According to ωB97X-D3(BJ), gaseous NbOBr (name: bromooxoniobium) has a niobium–oxygen distance of 1.676 Å, a niobium–bromine distance of 2.466 Å and a bromine–niobium–oxygen angle of 119 degrees.

According to ωB97X-D3(BJ), gaseous Nb(OMe)⁻ (quartet, anion of: methoxoniobium) has a niobium–oxygen distance of 1.948 Å.

At the B3LYP-D4/C-PCM level, the first transition state in the aqueous cleavage of the Nb-O bond of NbO(OH)2-ONbO(OH)2 (a cluster model of Nb2O5) by H3PO4 (3 further explicit waters, etchant at 1 mol/L, a path on which the metal first binds the new group; at this point: Nb-O forms) shows a Nb–O(leaving group) distance of 1.911 Å, a magnitude of the unstable-mode frequency of 105 cm⁻¹, a Nb···O distance for the bond being formed of 2.693 Å and a ∠(incoming group···central atom–leaving group) of 75 degrees.

According to ωB97X-D3(BJ), gaseous Nb(OMe)⁺ (quartet, cation of: methoxoniobium) has a niobium–oxygen distance of 1.769 Å.

At the ωB97X-D3(BJ) level, an intermediate in the gas-phase exchange of ligands between Nb(CH3O)5 and AlH3 to give NbH(CH3O)4 and AlH2(CH3O) (2S+1 = 1, both reactant-side and product-side bonds present) shows a Nb-O bond length (bond that breaks during the reaction) of 2.16 Å, a Mayer bond order of the reaction's scissile Nb–O bond of 0.38, an Al-H bond length (bond that breaks during the reaction) of 1.69 Å, a Mayer bond order of the reaction's scissile Al–H bond of 0.55, a r(Nb–H) for the bond made in the reaction of 2.03 Å and a MBO(Nb–H) for the bond formed during the reaction of 0.41.

According to B3LYP-D4/C-PCM, the fourth transition state in the aqueous cleavage of the Nb-O bond of NbO(OH)2-ONbO(OH)2 (a cluster model of Nb2O5) by H3PO4 (3 further explicit waters, etchant at 1 mol/L, a path on which the metal first binds the new group; at this point: Nb-O breaks) has a Nb–O(leaving group) distance of 2.924 Å and a magnitude of the unstable-mode frequency of 131 cm⁻¹.

At the r²SCAN+rVV10 level, an NbOI2-type monolayer of NbOBr2 (at -4% biaxial strain, relaxed from a polar start) (remark: not checked against measurements; it has no polar well) shows a Nb-O distance (Nb with 6 neighbors) of 1.87 Å, a shortest niobium–bromine distance for 6-coordinate niobium of 2.58 Å and a maximum Nb-Br distance for Nb with 6 neighbors of 2.68 Å.

According to ωB97X-D3(BJ), gaseous NbOCl3⁻ (doublet, anion of: trichlorooxoniobium) has a niobium–oxygen distance of 1.698 Å, a distance from the niobium centre to a ligand chlorine atom of 2.395 Å, a Cl-Nb-Cl bond angle (min.) of 97 degrees, a maximum Cl–Nb–Cl valence angle of 111 degrees, a smallest angle subtended at niobium by its chlorine and oxygen neighbours of 109 degrees and a largest angle subtended at Nb by Cl and O of 118 degrees.

According to ωB97X-D3(BJ), gaseous Nb(OEt)3⁺ (doublet, cation of: triethoxoniobium) has a distance from the niobium centre to a ligand oxygen atom of 1.817 Å and an O-Nb-O bond angle of 120 degrees.

At the ωB97X-D3(BJ) level, gaseous NbO(NH2)2⁻ (singlet, anion of: diamidooxoniobium) shows a niobium–oxygen distance of 1.719 Å, a distance from the niobium centre to a ligand nitrogen atom of 2.032 Å, a N-Nb-N bond angle of 133 degrees, a smallest angle subtended at niobium by its nitrogen and oxygen neighbours of 113 degrees and a largest angle subtended at Nb by N and O of 114 degrees.

At the ωB97X-D3(BJ) level, gaseous NbO2Cl (name: chlorodioxoniobium) shows a distance from the niobium centre to a ligand oxygen atom of 1.697 Å, a niobium–chlorine distance of 2.332 Å, a chlorine–niobium–oxygen angle of 116 degrees and an O-Nb-O bond angle of 107 degrees.

At the B3LYP-D4/C-PCM level, the Nb2O5 model cluster NbO(OH)2-ONbO(OH)2 at the first transition state of its niobium–oxygen bond cleavage by HF in aqueous medium (3 further explicit waters, etchant at 1 mol/L, a path on which the metal first binds the new group; at this point: Nb-F forms and 2 H transfers) shows a Nb–O(leaving group) distance of 1.912 Å, a magnitude of the unstable-mode frequency of 96 cm⁻¹, a Nb···F distance for the bond being formed of 2.759 Å and a ∠(incoming group···central atom–leaving group) of 76 degrees.

According to ωB97X-D3(BJ), the gas-phase ligand exchange Nb(CH3O)5 + Al(CH3)3 → Nb(CH3O)4(CH3) + Al(CH3O)(CH3)2 has a Nb–O bond distance (reacting bond, first reactant) of 1.90 Å, a Mayer bond index for the Nb-O bond that reacts in the first reactant of 0.96, a q_Hirshfeld(Nb) in the first reactant of 1.00 e, a d(Al–C) of the reacting bond in the second reactant of 1.96 Å, a Mayer bond order of the second reactant's reacting aluminum–carbon bond of 1.05 and a Hirshfeld charge of the aluminum atom in the second reactant of 0.59 e.

At the ωB97X-D3(BJ) level, gaseous NbOCl3 (name: trichlorooxoniobium) shows a niobium–oxygen distance of 1.669 Å, a distance from the niobium centre to a ligand chlorine atom of 2.271 Å, a Cl-Nb-Cl bond angle of 111 degrees and a chlorine–niobium–oxygen angle of 108 degrees.

According to ωB97X-D3(BJ), the protolytic elimination of HI from NbI5 + CH3OH to form Nb(CH3O)I4 in the gas phase has a d(Nb–O) of the new bond in the first product of 1.82 Å, a Mayer bond order between the newly bonded Nb and O atoms in the first product of 1.17, a charge on Nb in the first product from Hirshfeld population analysis of 0.56 e, a H-I bond length in the second product (bond formed by the reaction) of 1.61 Å and a Mayer bond index for the H-I bond formed in the second product of 0.99.

At the ωB97X-D3(BJ) level, gaseous Nb(O)H⁻ (quartet, anion of: hydridooxoniobium) (remark: a ground state's spin is unsure) shows a niobium–oxygen distance of 1.719 Å, a niobium–hydrogen distance of 1.908 Å and a hydrogen–niobium–oxygen angle of 119 degrees.

According to ωB97X-D3(BJ), the bimolecular gas-phase exchange Nb(CH3O)5 + SiH2Cl2 → Nb(CH3O)4Cl + SiH2ClOCH3 has a Nb–O bond distance (reacting bond, first reactant) of 1.90 Å, a Mayer bond index for the Nb-O bond that reacts in the first reactant of 0.96, a q_Hirshfeld(Nb) in the first reactant of 1.00 e, a d(Si–Cl) of the reacting bond in the second reactant of 2.04 Å, a Mayer bond order of the second reactant's reacting silicon–chlorine bond of 1.18 and a Hirshfeld charge of the silicon atom in the second reactant of 0.35 e.

According to ωB97X-D3(BJ), gaseous NbO2⁻ (singlet, anion of: niobium dioxide) has a distance from the niobium centre to a ligand oxygen atom of 1.728 Å and an O-Nb-O bond angle of 108 degrees.

At the PBE0-D3(BJ) level, gaseous NbOF3 shows a Nb-L bond length (L bound through O) of 1.676 Å, a Nb-L bond length (L bound through F) of 1.857 Å, an intrinsic atomic orbital charge on the central Nb of 1.97 e and a Bader partial charge on the Nb centre of 2.85 e.

At the B3LYP-D4/C-PCM level, the Nb2O5 model cluster NbO(OH)2-ONbO(OH)2 at the first transition state of its niobium–oxygen bond cleavage by HCl in aqueous medium (3 further explicit waters, etchant at 1 mol/L, its parts already together, a path on which the metal first binds the new group; at this point: Nb-Cl forms) shows a Nb–O(leaving group) distance of 1.914 Å, a magnitude of the unstable-mode frequency of 83 cm⁻¹, a Nb···Cl distance for the bond being formed of 3.215 Å and a ∠(incoming group···central atom–leaving group) of 77 degrees.

According to PBE0-D3(BJ), gaseous NbO(NEtMe)3 has a Nb-L bond length (L bound through O) of 1.702 Å, a Nb-L bond length (L bound through N) of 1.992 Å, an intrinsic atomic orbital charge on the central Nb of 1.50 e and a Bader partial charge on the Nb centre of 2.50 e.

At the B3LYP-D4/C-PCM level, the first transition state in the aqueous cleavage of the Nb-O bond of NbO(OH)2-ONbO(OH)2 (a cluster model of Nb2O5) by HF with H3O⁺ (3 further explicit waters, etchant at 1 mol/L, its parts already together, a path on which the metal first binds the new group; at this point: Nb-F forms and H transfer) shows a Nb–O(leaving group) distance of 2.102 Å, a magnitude of the unstable-mode frequency of 698 cm⁻¹, a Nb···F distance for the bond being formed of 2.453 Å and a ∠(incoming group···central atom–leaving group) of 59 degrees.